Calculated properties

gas-phase reaction Zr(vinyl)(NMe2)3 → ZrH(NMe2)3 + C2H2 / transition-state theory on r2SCAN-D4//PBE0-D3(BJ) (remark: not checked against measurements; the saddle lies below the separated products) / log10(k∞/s⁻¹) at 200 °C -7.7 / log10(k∞/s⁻¹) at 300 °C -4.0 / log10(k∞/s⁻¹) at 400 °C -1.4
gas-phase reaction ZnH(NiPr2) → ZnH2 + iPrN=CMe2 / transition-state theory on ωB97M-V//PBE0-D3(BJ) (remark: not checked against measurements) / log10(k∞/s⁻¹) at 200 °C -4.7 / log10(k∞/s⁻¹) at 300 °C -1.5 / log10(k∞/s⁻¹) at 400 °C 0.7